{"compound": "Hg2Mg2SSe3", "space_group": "P3m1", "method": "PET-OMat-S+D3(BJ) (machine-learned potential)", "Voigt–Reuss–Hill shear modulus [GPa]": 14.46, "Young's modulus (Voigt–Reuss–Hill average) [GPa]": 39.62, "C11 [GPa]": 71.16, "C12 [GPa]": 44.04, "C13 [GPa]": 37.88, "C33 [GPa]": 74.95}
{"compound": "AuAg3Se2", "space_group": "R32", "method": "PET-MAD-S 1.6 (machine-learned potential)", "Voigt–Reuss–Hill shear modulus [GPa]": 7.40, "Young's modulus (Voigt–Reuss–Hill average) [GPa]": 21.14, "C11 [GPa]": 52.60, "C12 [GPa]": 40.73, "C13 [GPa]": 39.23, "C33 [GPa]": 139.1}
{"compound": "AlAuHf", "space_group": "P-6m2", "method": "MACE-MPA-0 (machine-learned potential)", "Voigt–Reuss–Hill shear modulus [GPa]": 65.70, "Young's modulus (Voigt–Reuss–Hill average) [GPa]": 171.0, "C11 [GPa]": 259.6, "C12 [GPa]": 121.4, "C13 [GPa]": 88.61, "C33 [GPa]": 198.4}
{"compound": "AuLi4NI2", "space_group": "Immm", "method": "PBEsol+U", "Voigt–Reuss–Hill shear modulus [GPa]": 15.76, "Young's modulus (Voigt–Reuss–Hill average) [GPa]": 40.57, "polycrystalline Poisson's ratio ν (Hill average)": 0.287, "polycrystalline longitudinal sound velocity [km/s]": 3.262, "S-wave velocity of the polycrystalline material [km/s]": 1.781}
{"compound": "SrBaK2I6", "space_group": "R3", "method": "PET-MAD-S 1.6 (machine-learned potential)", "Voigt–Reuss–Hill shear modulus [GPa]": 4.33, "Young's modulus (Voigt–Reuss–Hill average) [GPa]": 11.70, "C11 [GPa]": 18.12, "C12 [GPa]": 12.32, "C13 [GPa]": 9.66, "C33 [GPa]": 18.28}
{"compound": "Ga2BP3", "space_group": "I-4m2", "method": "PET-OMat-S (machine-learned potential)", "Voigt–Reuss–Hill shear modulus [GPa]": 63.56, "Young's modulus (Voigt–Reuss–Hill average) [GPa]": 157.0, "C11 [GPa]": 190.7, "C12 [GPa]": 35.58, "C13 [GPa]": 65.34, "C33 [GPa]": 175.0}
{"compound": "KCsBrI", "space_group": "R3m", "method": "PET-OMat-S (machine-learned potential)", "Voigt–Reuss–Hill shear modulus [GPa]": 5.26, "Young's modulus (Voigt–Reuss–Hill average) [GPa]": 13.47, "C11 [GPa]": 16.25, "C12 [GPa]": 6.26, "C13 [GPa]": 7.92, "C33 [GPa]": 15.69}
{"compound": "RhNaCl6", "space_group": "R-3", "method": "SevenNet-0 (machine-learned potential)", "remark": "doubtful: it relaxed to a cell whose proportions differ from the given one's by over 8%", "Voigt–Reuss–Hill shear modulus [GPa]": 4.61, "Young's modulus (Voigt–Reuss–Hill average) [GPa]": 12.41, "C11 [GPa]": 19.51, "C12 [GPa]": 9.49, "C13 [GPa]": 10.41, "C33 [GPa]": 22.28}
{"compound": "Al3ZnSc2", "space_group": "R-3m", "method": "MACE-MPA-0 (machine-learned potential)", "Voigt–Reuss–Hill shear modulus [GPa]": 66.16, "Young's modulus (Voigt–Reuss–Hill average) [GPa]": 160.2, "C11 [GPa]": 184.0, "C12 [GPa]": 48.91, "C13 [GPa]": 47.01, "C33 [GPa]": 177.8}
{"compound": "AlGaCu2SeS3", "space_group": "P1", "method": "PET-OMat-S (machine-learned potential)", "Voigt–Reuss–Hill shear modulus [GPa]": 33.43, "Young's modulus (Voigt–Reuss–Hill average) [GPa]": 87.15, "ω_max(Γ) of the simulation cell [cm-1]": 413.8, "enthalpy of mixing ΔH_mix from the I-4 end members Cu2GaAlSe4 and Cu2GaAlS4 [meV atom⁻¹]": 4.738, "polycrystalline Poisson's ratio ν (Hill average)": 0.303, "polycrystalline longitudinal sound velocity [km/s]": 5.310}
{"compound": "Pd6YSb", "space_group": "P4/mmm", "method": "MACE-MPA-0 (machine-learned potential)", "Voigt–Reuss–Hill shear modulus [GPa]": 43.48, "Young's modulus (Voigt–Reuss–Hill average) [GPa]": 118.4, "C11 [GPa]": 211.3, "C12 [GPa]": 103.1, "C13 [GPa]": 114.6, "C33 [GPa]": 194.2}
{"compound": "AlGaPd2Mg4", "space_group": "P-6m2", "method": "SevenNet-l3i5 (machine-learned potential)", "Voigt–Reuss–Hill shear modulus [GPa]": 17.17, "Young's modulus (Voigt–Reuss–Hill average) [GPa]": 47.57, "C11 [GPa]": 111.2, "C12 [GPa]": 82.62, "C13 [GPa]": 41.39, "C33 [GPa]": 90.09}